First-principles data

| compound | symmetry | system | theory | remark | result |
|---|---|---|---|---|---|
| L12 Pd₃Fe | - | substitutional iridium impurity at the iron site (Ir(Fe)), 1 of 8 replaced | SevenNet-0 (machine-learned potential) | - | substitutional energy 1.1 eV |
| chalcopyrite InAgS₂ | I4̄2d, no. 122 | substitutional cadmium impurity at the silver site (Cd(Ag)), 1 of 8 replaced | r2SCAN | - | lattice parameter a 5.901 Å; lattice constant c 11.48 Å; avg. dopant–NN distance (4 neighbors) 2.576 Å; lattice volume change on a per-atom basis 1.464 % |
| ordered Cd₀.₅Zn₀.₅Se₀.₈₇₅Te₀.₁₂₅ | Pmm2, no. 25 | neutral zinc self-interstitial (Znᵢ), vs. pure elements, 32 atoms/cell | vdW-DF-cx | doubtful: it includes the strain energy of another functional's geometry | formation enthalpy 2.4 eV |
| InKBr₃ | P3̄, no. 147 | substitutional gallium impurity at the indium site (Ga(In)) (site 2 of 2), 1 of 8 replaced | r2SCAN | - | lattice parameter a 8.599 Å; lattice constant c 10.77 Å; avg. dopant–NN distance (4 neighbors) 2.470 Å; lattice volume change on a per-atom basis -0.827 % |
| CsMgZn3P3 | Pmm2 | - | r2SCAN-L | - | conduction-band effective mass 0.27 m_0 |
| NbS | P3̄m1, no. 164 | substitutional cobalt impurity at the niobium site (Co(Nb)), 1 of 18 replaced | vdW-DF-C09 | - | average DOS within approximately ±0.4 eV of the Fermi level 0.600 states/eV per atom |
| Hf5In | P-62m | - | PBEsol | - | average DOS within approximately ±0.2 eV of the Fermi level 0.714 states/eV per atom; Hill-averaged shear modulus GH 59.93 GPa; E_VRH 152.9 GPa; elastic constant C11 192.0 GPa; elastic constant C12 64.75 GPa; elastic constant C13 76.77 GPa |
| (112̄0)-oriented CuNiMo surface | P6̄m2, no. 187 | 8.2 Å thin film | EAM (force field) | - | surface energy 1.6 J/m^2 |
| VTi₂ScO₆ | R3, no. 146 | neutral titanium vacancy (Vac(Ti)) (site 2 of 2), 40-atom supercell | HSE03 | - | total spin magnetic moment of the cell 12 Bohr magnetons; maximum local spin moment 2.114 Bohr magnetons |
| Pd₉ZrLa₂ | P4/mmm, no. 123 | neutral lanthanum vacancy (V(La)), 24-atom supercell | OFR2 | - | average DOS within approximately ±0.4 eV of the Fermi level 0.536 states/eV per atom |
| ZnSiSbAs | I2₁2₁2₁, no. 24 | - | PBEsol | - | aggregate shear-wave velocity VS 2.705 km/s; Debye temperature from elastic constants 310.0 K |
| Mg4Ir2GeSi | P-6m2 | (11-20) surface, 8.4 Å film | r2SCAN | - | average DOS within approximately ±0.2 eV of the Fermi level 0.347 states/eV per atom |
| (100)-oriented Mo₂W₂Ta₃ surface | P1̄, no. 2 | 8.1 Å thin film | TM | - | calculated bandgap 0.0 eV |
| Pt₃TaS₄Se₄ | P3m1, no. 156 | substitutional iodine impurity at the sulfur site (I(S)) (site 4 of 4), 1 of 12 replaced | r2SCAN+D3(BJ) | - | substitutional energy 0.6 eV |
| InTaO4 | C2/m | W substituting for Ta, 1 in 6 | WC | - | total spin magnetic moment of the cell 1 Bohr magnetons; maximum local spin moment 0.657 Bohr magnetons |
| YHfSb | P4/nmm | (001) surface, 8.1 Å film | TM | - | calculated bandgap 0.0 eV |
| AlNbC2 | R-3m | - | vdW-DF-cx | doubtful: it includes the strain energy of another functional's geometry | formation energy -0.1 eV atom⁻¹ |
| (001)-oriented MgCaGe surface | P4/nmm, no. 129 | 14.6 Å thin film | PBEsol | - | surface energy 0.6 J/m^2 |
| Zn3STe2 | Imm2 | (010) surface, 12.4 Å film | HSE06 | - | calculated bandgap 2.3 eV |
| Ta2NbHfO8 | Pmmm | - | PBEsol | - | average DOS within approximately ±0.4 eV of the Fermi level 0.423 states/eV per atom |
| PdK₂F₄ | P4/mmm, no. 123 | neutral palladium vacancy (V(Pd)), 28-atom supercell | PBEsol | - | total spin magnetic moment of the cell 0.000 Bohr magnetons; maximum local spin moment 0.188 Bohr magnetons |
| InNiSb | F-43m | neutral Sb vacancy, 24-atom cell, from the pure elements | HSE06 | doubtful: it includes the strain energy of another functional's geometry | formation enthalpy 1.6 eV |
| (100)-oriented ordered In₀.₆Ga₀.₄As surface | C2, no. 5 | 9.4 Å thin film | HSE06 | doubtful: the cells may differ in a second way, such as a distortion that only some of them made, so their differences needn't come from the stated change | electron affinity χ 4.0 eV |
| (100)-oriented Cu₃Au surface | I4/mmm, no. 139 | 7.4 Å thin film | EAM (force field) | - | surface energy 1.4 J/m^2 |